First-principles data

With DFT (r2SCAN), we obtain for Rh2FeSe4 [C2/m] (for T = 300 K) a κ_lat of 3.0 W/(m K), a lattice thermal conductivity κl in the absence of isotopic disorder of 3.0 W/(m K), a lattice thermal conductivity at a crystallite size of 100 nm of 2.4 W/(m K), a lattice thermal diffusivity (D_lat) of 1.4 mm²/s, an isochoric volumetric heat capacity of 2.06 MJ/(m³ K) and a heat-capacity-weighted anharmonic phonon linewidth as a percentage of frequency of 2.2.

With DFT (r2SCAN), we obtain for gamma-copper molybdate (for T = 600 K) an a-axis lattice thermal conductivity of 2.1 W/(m K), a κL along b of 1.2 W/(m K) and a c-axis lattice thermal conductivity of 1.5 W/(m K).

Calculations on Ga2Mg3Se6 [R3] (for T = 600 K) with r2SCAN+rVV10 yield a κ_lat of 2.0 W/(m K), a lattice thermal conductivity κl in the absence of isotopic disorder of 2.1 W/(m K), a lattice thermal conductivity at a crystallite size of 100 nm of 1.4 W/(m K), a lattice thermal diffusivity (D_lat) of 1.3 mm²/s, an isochoric volumetric heat capacity of 1.56 MJ/(m³ K) and a heat-capacity-weighted anharmonic phonon linewidth as a percentage of frequency of 3.3.

With DFT (r2SCAN), we obtain for jeppeite (K2Ti6O13) [C2/m] (at 600 K) a κ_lat of 2.6 W/(m K), a lattice thermal conductivity κl in the absence of isotopic disorder of 2.6 W/(m K), a lattice thermal conductivity at a crystallite size of 100 nm of 2.3 W/(m K), a lattice thermal diffusivity (D_lat) of 0.86 mm²/s, an isochoric volumetric heat capacity of 3.01 MJ/(m³ K) and a heat-capacity-weighted anharmonic phonon linewidth as a percentage of frequency of 6.6.

With r2SCAN+U, we obtain for Y2FeO5 [Pnma] (at 300 K) a κ_lat of 5.6 W/(m K), a lattice thermal conductivity κl in the absence of isotopic disorder of 5.6 W/(m K), a lattice thermal conductivity at a crystallite size of 100 nm of 3.5 W/(m K), a lattice thermal diffusivity (D_lat) of 2.3 mm²/s, an isochoric volumetric heat capacity of 2.49 MJ/(m³ K) and a heat-capacity-weighted anharmonic phonon linewidth as a percentage of frequency of 2.3.

With DFT (r2SCAN), we obtain for Sr3ScB3O9 [R-3] (for T = 600 K) an a-axis lattice thermal conductivity of 1.1 W/(m K), a κL along b of 1.1 W/(m K) and a c-axis lattice thermal conductivity of 1.5 W/(m K).

With r2SCAN+rVV10, we obtain for Bi2Se2S [R-3m] (for T = 300 K) a κ_lat of 2.3 W/(m K), a lattice thermal conductivity κl in the absence of isotopic disorder of 2.4 W/(m K), a lattice thermal conductivity at a crystallite size of 100 nm of 1.6 W/(m K), a lattice thermal diffusivity (D_lat) of 1.6 mm²/s, an isochoric volumetric heat capacity of 1.43 MJ/(m³ K) and a heat-capacity-weighted anharmonic phonon linewidth as a percentage of frequency of 3.2.

With r2SCAN+U, we obtain for Co3Mg2O8 [P63mc] (for T = 600 K) an a-axis lattice thermal conductivity of 13 W/(m K), a κL along b of 13 W/(m K) and a c-axis lattice thermal conductivity of 5.3 W/(m K).

Calculations on paracostibite (cobalt antimony sulfide) (for T = 600 K) with DFT (r2SCAN) yield an a-axis lattice thermal conductivity of 7.3 W/(m K), a κL along b of 8.1 W/(m K) and a c-axis lattice thermal conductivity of 6.0 W/(m K).

Calculations on TiIn2MnO6 [R3] (for T = 600 K) with r2SCAN+U yield an a-axis lattice thermal conductivity of 3.6 W/(m K), a κL along b of 3.6 W/(m K) and a c-axis lattice thermal conductivity of 3.5 W/(m K).

With r2SCAN+U, we obtain for Sr2Ni(SeO3)3 [P-1] (at 300 K) a κ_lat of 1.2 W/(m K), a lattice thermal conductivity κl in the absence of isotopic disorder of 1.2 W/(m K), a lattice thermal conductivity at a crystallite size of 100 nm of 1.1 W/(m K), a lattice thermal diffusivity (D_lat) of 0.56 mm²/s, an isochoric volumetric heat capacity of 2.16 MJ/(m³ K) and a heat-capacity-weighted anharmonic phonon linewidth as a percentage of frequency of 4.0.

Calculations on NbNaSeS [P63mc] (for T = 600 K) with DFT (r2SCAN) yield a κ_lat of 4.8 W/(m K), a lattice thermal conductivity κl in the absence of isotopic disorder of 4.9 W/(m K), a lattice thermal conductivity at a crystallite size of 100 nm of 3.7 W/(m K), a lattice thermal diffusivity (D_lat) of 2.3 mm²/s, an isochoric volumetric heat capacity of 2.11 MJ/(m³ K) and a heat-capacity-weighted anharmonic phonon linewidth as a percentage of frequency of 2.0.